LAK + Landauer transport run on fcc-Cu(111)/melt-quenched-W5Si3/fcc-Cu(111) stack with a barrier of about 10 Å, the lowest in energy of 3 small samples, listed from the bottom up, close-packed rows parallel, the two leads twinned (remark: the same calculation in r2SCAN missed its lab check on sharp joins of pure metals; a learned potential made the glass) finished: ASR (area-specific resistance) = 2.54 fΩ m², average electron reflection coefficient = 73.9 %, ballistic Landauer conductance per unit area = 0.2909 ×10¹⁵ S/m²